Ba3YB3N6 in R-3m by PBE => total magnetic moment per atom 0.00 μB/atom
Zr2Ru3Sb2 in R3m by r2SCAN+rVV10 => total magnetic moment per atom 0.00 μB/atom
CsAg3Te2 in C2/m by r2SCAN+rVV10 => total magnetic moment per atom 0.00 μB/atom
RhSnTe2 in R-3m by BEEF-vdW => total magnetic moment per atom 0.00 μB/atom
NaYCl4 in P3 by r2SCAN+rVV10 => total magnetic moment per atom 0.00 μB/atom
LaAl3Ge in P4/mmm by PBE => total magnetic moment per atom 0.00 μB/atom
BaZnF4 in I41/a by r2SCAN => total magnetic moment per atom 0.00 μB/atom
Ca2NiCu in Fm-3m by r2SCAN => total magnetic moment per atom 0.00 μB/atom